According to r²SCAN, MgPtSn intermetallic (space group F4̄3m, #216) has an elastic shear modulus of 36 GPa and a Young's modulus (Y) of 98 GPa.

According to r²SCAN, HfZr4C4 (space group I4/m) has an elastic shear modulus of 141 GPa and a Young's modulus (Y) of 340 GPa.

According to r²SCAN, Zn2GeSiP4 (space group I-4) has an elastic shear modulus of 57 GPa and a Young's modulus (Y) of 142 GPa.

At the r²SCAN level, Ti₄GaC₂ (titanium gallium carbide) (space group R3̄m, #166) shows an elastic shear modulus of 90 GPa and a Young's modulus (Y) of 225 GPa.

According to r²SCAN, CaAl₂Si₂ (calcium aluminum silicide) (space group P3̄m1, #164) has an elastic shear modulus of 47.4 GPa and a Young's modulus (Y) of 115 GPa.

At the r²SCAN level, HoFeO₃ (holmium iron oxide) (space group Pnma, #62) shows an elastic shear modulus of 90 GPa and a Young's modulus (Y) of 234 GPa.

At the r²SCAN level, NiVO₄ (nickel vanadium oxide) (space group C2/m, #12) shows an elastic shear modulus of 59 GPa and a Young's modulus (Y) of 156 GPa.

According to r²SCAN, V₆SnSi (vanadium tin silicide) (space group Pm3̄, #200) has an elastic shear modulus of 71 GPa and a Young's modulus (Y) of 190 GPa.

According to r²SCAN, NbVGaC (niobium vanadium gallium carbide) (space group P3̄m1, #164) has an elastic shear modulus of 107 GPa and a Young's modulus (Y) of 269 GPa.

At the r2SCAN+U level, MoCuO₄-III shows an elastic shear modulus of 54 GPa and a Young's modulus (Y) of 139 GPa.

At the r²SCAN level, K₂BaF₄ (potassium barium fluoride) (space group I4₁/amd, #141) shows an elastic shear modulus of 18 GPa and a Young's modulus (Y) of 48 GPa.

According to r²SCAN, Cs₃Mg₂H₇ (cesium magnesium hydride) (space group I4/mmm, #139) has an elastic shear modulus of 15 GPa and a Young's modulus (Y) of 37 GPa.

At the r²SCAN level, K₂SiN₂ (space group I4̄2d, #122) shows an elastic shear modulus of 84 GPa and a Young's modulus (Y) of 203 GPa.

In the lab, Ru (P63/mmc) shows a shear modulus of 170 GPa (296 K) and a Young's modulus of 417 GPa (cph). According to r²SCAN, hcp Ru has an elastic shear modulus of 209 GPa and a Young's modulus (Y) of 520 GPa.

According to r2SCAN+U, Ni₆O₇ (nickel oxide) (space group P1̄, #2) has an elastic shear modulus of 93 GPa and a Young's modulus (Y) of 237 GPa.

At the r2SCAN+U level, Na₂MnO₃ (sodium manganese oxide) (space group C2/m, #12) shows an elastic shear modulus of 77 GPa and a Young's modulus (Y) of 189 GPa.

According to r2SCAN+U, FeSbO₄ (space group I4₁md, #109) has an elastic shear modulus of 103 GPa and a Young's modulus (Y) of 265 GPa.

At the r2SCAN+U level, CrNb3O6 (space group P1) shows an elastic shear modulus of 88 GPa and a Young's modulus (Y) of 231 GPa.

According to r²SCAN, Y₄Ni₂Zn₃ intermetallic (space group P2/m, #10) has an elastic shear modulus of 30 GPa and a Young's modulus (Y) of 79 GPa.

At the r²SCAN level, W6Fe7 (space group R-3m) shows an elastic shear modulus of 112 GPa and a Young's modulus (Y) of 286 GPa.

According to r²SCAN, IrSbTe (space group P2₁3, #198) has an elastic shear modulus of 89 GPa and a Young's modulus (Y) of 218 GPa.

At the r²SCAN level, CaGaN (calcium gallium nitride) (space group P4/nmm, #129) shows an elastic shear modulus of 57 GPa and a Young's modulus (Y) of 139 GPa.

At the r²SCAN level, L11 AgPd shows an elastic shear modulus of 48 GPa and a Young's modulus (Y) of 129 GPa.

At the r2SCAN+rVV10 level, OsVTe₃ (osmium vanadium telluride) (space group P2₁/m, #11) shows an elastic shear modulus of 22 GPa and a Young's modulus (Y) of 54 GPa.